DFT results

Crystal, System, Theory, Remark, Result
diffusive transport of boron along the Σ3[1-10](112) symmetric tilt GB in tungsten (bcc), -, r2SCAN, this method missed its lab check, interstitial B migration energy along [1-10] 2.52 eV; interstitial B migration energy along [11-1] 2.85 eV
"a-InGaZnO4 (low density, 4.75 g/cc)", "Ga atom (neighbours O at 1.85, 1.86, 1.86 and 1.88 Å; nearest metal Zn at 2.82 Å; 1.75 Å from the defect) at an O vacancy with one H 3.6 Å away (charge 0; as H on metal; the missing O was bonded to 1 In, 2 Ga and 1 Zn; the metals nearest to the vacant site are Ga at 1.8 Å, Zn at 2.7 Å, Ga at 3.0 Å, Ga at 3.4 Å and Ga at 3.7 Å)", HSE06 on r2SCAN geometries, not checked against measurements; a learned potential made the glass; this method's Ga and In couplings were 30 to 70% too small in two measured radicals; the isotropic part lacks core polarization; this form is never the stable one in HSE06, A_iso(⁶⁹Ga) 33.8 MHz; smallest-magnitude ⁶⁹Ga A-tensor principal value 31.5 MHz; ⁶⁹Ga hyperfine principal value (intermediate in magnitude) 31.9 MHz; ⁶⁹Ga HFC tensor principal value of greatest magnitude 38.2 MHz
β-Si3N4(10-10) with 4.5 NH2 and 4.5 NH per nm², "etch step (*N)3Si(OH) + H2O(g) → (*N)2Si(OH)2 + *NH (H2O breaking the Si-N back bond, with a neighbouring group of the surface as the proton's relay), 1.32 nm² cell", HSE06-D3(BJ)//r2SCAN+rVV10, r2SCAN+rVV10 missed its lab check on barriers, Ea (from the adsorbed state) 2.94 eV; energy of the transition state with respect to the infinitely separated reactants 2.34 eV; reverse barrier 2.49 eV
first transition state in the aqueous cleavage of the Si-H bond of Si(OH)3-H by acid hydrolysis with H3O⁺, "3 further explicit waters, etchant at 1 mol/L, associative path; at this point: Si-O forms and H transfer", B3LYP-D4/C-PCM, -, Si–H(leaving group) distance 1.461 Å; imaginary-mode frequency νi (magnitude) 413 cm^-1; internuclear distance of the nascent Si–O bond 2.696 Å; bond angle between the attacking and departing groups 73 °